Simulation summary

When ZrIrGe [Pnma] is calculated with r²SCAN, the permittivity at 633 nm (ε1) is 7.0 and the permittivity at 633 nm (ε2) is 22. We ran r²SCAN on Y3FeNi8 [R-3m] and found that its magnetisation is 0.29 T and its spin polarisation at Fermi level is -62 %. When Nb4Ga2CN [P-3m1] is calculated with r²SCAN, the electrons per atom (filled shells, Nb 4d) is 3.9, the band centre from the Fermi level (filled shells, Nb 4d) is -3.10 eV, the electrons per atom (filled shells, Ga 4s) is 1.1, the band centre from the Fermi level (filled shells, Ga 4s) is -6.60 eV, the electrons per atom (filled shells, Ga 4p) is 2.1 and the band centre from the Fermi level (filled shells, Ga 4p) is -3.21 eV. When Ca2IrPd3Ge4 [P-4m2] is calculated with r²SCAN, the resistivity times mean free path along worst axis is 98.0 ×10⁻¹⁶ Ω m². We ran r²SCAN on Ra4NpN5 [I4] and found that its electron mass (in the ab plane) is 4.1 m_e and its electron mass (along c) is 8.1 m_e. We ran r²SCAN+U on Rb<sub>3</sub>Na<sub>2</sub>PuF<sub>9</sub> [P-3m1] and found that its electrons per atom (filled shells, F 2p) is 5.6 and its band centre from the valence band top (filled shells, F 2p) is -2.32 eV. When Dy(OH)2Cl [P21/m] is calculated with r²SCAN+rVV10 shifted to the HSE06 gap (remark: 4f levels left out), the onset of direct absorption at 1 per μm is 7.09 eV, the calculated onset above band gap is 0.83 eV, the onset of direct absorption at 10 per μm is 7.41 eV, the direct absorption at 589 nm is 0.00 per μm and the efficiency of an ideal solar cell 0.5 μm thick by direct absorption is 0.0 %. When Ti<sub>3</sub>MoGa<sub>2</sub>C<sub>2</sub> [P3m1] is calculated with r²SCAN, the permittivity at 633 nm (ε1) is 6.5 and the permittivity at 633 nm (ε2) is 19. We ran r²SCAN on RaY2Si3O10 [P2_1/m] and found that its calculated least direct gap is 5.48 eV and its calculated band gap with spin-orbit coupling is 5.47 eV. When ZnBe2F6 [C2/c] is calculated with r²SCAN, the field gradient Vzz (Zn) is -1.81 ×10²¹ V/m², the field gradient's asymmetry (Zn) is 0.58, the quadrupole coupling size (Zn) is 5.35 MHz, the highest NQR line (Zn) is 1.52 MHz, the field gradient Vzz (Be) is 0.181 ×10²¹ V/m² and the field gradient's asymmetry (Be) is 0.74. When Sc<sub>4</sub>BCl<sub>5</sub> [C2/m] is calculated with r²SCAN, the volume is 20.6 Å³ per atom. When Cd<sub>4</sub>MnSeS<sub>4</sub> [I-4] is calculated with r²SCAN+rVV10 shifted to the HSE06 gap, the calculated onset above band gap is 0.03 eV, the onset of direct absorption at 10 per μm is 3.47 eV, the direct absorption at 589 nm is 0.00 per μm and the efficiency of an ideal solar cell 0.5 μm thick by direct absorption is 17.2 %. We ran r²SCAN on BaCa<sub>2</sub>Zn<sub>4</sub> [Immm] (remark: metallic, and in good metals electrons carry most of the heat) and found that its bulk over shear modulus is 2.51, its longitudinal sound speed is 3.40 km/s, its transverse sound speed is 1.73 km/s, its mean sound speed is 1.94 km/s, its Debye temperature is 192 K and its minimum lattice thermal conductivity is 0.42 W/(m K). When Na<sub>2</sub>Ga<sub>3</sub>Sb<sub>3</sub> [Pnma] is calculated with r²SCAN+rVV10, the nearest neighbours (Ga–Ga) is 2.52 Å, the nearest neighbours (Ga–Sb) is 2.62 Å, the nearest neighbours (Na–Ga) is 3.03 Å and the nearest neighbours (Na–Sb) is 3.21 Å. We ran r²SCAN on AcSi7P10 [P1] and found that its plasma frequency is 2.51 eV, its rms Fermi velocity is 4.73 ×10⁵ m/s, its resistivity times mean free path is 39.8 ×10⁻¹⁶ Ω m², its lowest plasma frequency is 2.10 eV, its highest plasma frequency is 2.86 eV and its resistivity times mean free path along best axis is 32.3 ×10⁻¹⁶ Ω m². When Ag2CuSbS4 [I-42m] is calculated with r²SCAN, the bulk modulus is 62 GPa. When ZnNi<sub>2</sub>O<sub>4</sub> [Cm] is calculated with r²SCAN+U, the electrons per atom (filled shells, Zn 3d) is 9.9, the band centre from the valence band top (filled shells, Zn 3d) is -5.10 eV, the electrons per atom (filled shells, Ni 3d) is 8.1, the band centre from the valence band top (filled shells, Ni 3d) is -3.82 eV, the electrons per atom (filled shells, O 2p) is 5.1 and the band centre from the valence band top (filled shells, O 2p) is -3.88 eV. We ran HSE on Zn<sub>8</sub>TeSe<sub>7</sub> [F-43m] and found that its calculated band gap with spin-orbit coupling is 1.94 eV. We ran r²SCAN on Ca<sub>2</sub>AuIn<sub>8</sub> [P4/mmm] and found that its electrons per atom (filled shells, Au 5d) is 9.5, its band centre from the Fermi level (filled shells, Au 5d) is -5.50 eV, its electrons per atom (filled shells, In 5s) is 1.3, its band centre from the Fermi level (filled shells, In 5s) is -5.29 eV, its electrons per atom (filled shells, In 5p) is 2.1 and its band centre from the Fermi level (filled shells, In 5p) is -3.06 eV. When RbK2LuV2O8 [P-3m1] is calculated with r²SCAN, the bulk over shear modulus is 1.62, the longitudinal sound speed is 4.85 km/s, the transverse sound speed is 2.82 km/s, the mean sound speed is 3.13 km/s, the Debye temperature is 368 K and the minimum lattice thermal conductivity is 0.91 W/(m K). We ran r²SCAN+rVV10 on BaZrSe<sub>3</sub> [Pm-3m] and found that its mean Bader charge (Ba) is 1.56 e, its mean Bader charge (Zr) is 2.06 e and its mean Bader charge (Se) is -1.21 e. When HfTiB3 [Cmcm] is calculated with r²SCAN, the quadrupole coupling size (Ti) is 14.8 MHz and the highest NQR line (Ti) is 3.13 MHz. When Na<sub>4</sub>ThNp<sub>3</sub>S<sub>8</sub> [R-3m] is calculated with r²SCAN, the magnetisation is 0.39 T and the spin polarisation at Fermi level is 96 %. We ran r²SCAN+rVV10 on ScInS<sub>3</sub> [Cmc2<sub>1</sub>] and found that its bulk over shear modulus is 2.05, its longitudinal sound speed is 4.27 km/s, its transverse sound speed is 2.32 km/s, its mean sound speed is 2.59 km/s, its Debye temperature is 270 K and its minimum lattice thermal conductivity is 0.61 W/(m K). When Sr<sub>5</sub>Ru<sub>4</sub>O<sub>15</sub> [P-3c1] is calculated with HSE, the calculated least direct gap is 1.81 eV. When ZrAuZn11 [C2/m] is calculated with r²SCAN, the states at the Fermi level per eV per atom of its element (Zr 4d) is 0.92, the states at the Fermi level per eV per atom of its element (Au 5d) is 0.043 and the states at the Fermi level per eV per atom of its element (Zn 3d) is 0.005. When Ca<sub>3</sub>InAs<sub>2</sub>N [Immm] is calculated with r²SCAN, the electrons per atom (filled shells, As 4p) is 4.6, the band centre from the Fermi level (filled shells, As 4p) is -1.61 eV, the electrons per atom (filled shells, N 2p) is 4.6 and the band centre from the Fermi level (filled shells, N 2p) is -2.36 eV. When ScRuZn<sub>4</sub> [F-43m] is calculated with r²SCAN, the states at the Fermi level per eV per atom of its element (Sc 3d) is 0.43, the states at the Fermi level per eV per atom of its element (Ru 4d) is 1.40 and the states at the Fermi level per eV per atom of its element (Zn 3d) is 0.017. When SrNiScSe<sub>3</sub> [Cmcm] is calculated with HSE, the calculated least direct gap is 1.09 eV. When Ta<sub>2</sub>Mn [Cmcm] is calculated with r²SCAN, the volume is 15.5 Å³ per atom. We ran r²SCAN+rVV10 on Sb(SO<sub>4</sub>)<sub>2</sub> [P-3m1] and found that its unscreened plasma energy of free electrons is 1.89 eV, its least unscreened plasma energy over polarisations is 0.35 eV, its lowest plasmon is 1.22 eV, its interband onset is 2.14 eV, its width of clear window above plasmon is 0.92 eV and its sunlight absorbed by an opaque piece is 79 %. We ran r²SCAN on Zr<sub>4</sub>GeN<sub>2</sub> [Cmcm] and found that its quadrupole coupling size (N) is 0.689 MHz and its highest NQR line (N) is 0.666 MHz.